First-principles data

According to PBEsol, RbHg$_{2}$GaTe$_{4}$ in I222, no. 23 (remark: without LO-TO splitting) has a highest-frequency Γ mode without LO–TO splitting of 207 cm^-1.